Calculated properties

crystal; space group; case; theory; remark; calculated band gap [eV]
DyRhSn; P-62m; -; GGA-PBE; 4f levels left out; 0.00
LiAgIn2Po4; I-4; -; HSE; -; 0.59
LiYS2; P4/mmm, no. 123; -; HSE; -; 1.24
Na3LaO3; Pm-3m; start: r²SCAN; GW (G0W0@r2SCAN); -; 2.74
RbSrSb; P4/nmm; -; HSE; -; 1.77
NaRhS2; R-3m, no. 166; -; r2SCAN+rVV10; -; 1.17
Rb2LiYF6; Fm-3m, no. 225; -; HSE; -; 9.34
TlCaI3; Pm-3m, no. 221; -; r2SCAN+rVV10; -; 2.87
NaAuSe; Cmcm, no. 63; -; HSE; -; 2.62
cesium tin tribromide; C2/m, no. 12; -; HSE; -; 2.16
Rb2CuInCl6; Fm-3m, no. 225; -; HSEsol; -; 1.37
Pd2Au2PbSb3; Imm2, no. 44; -; r²SCAN; -; 0.00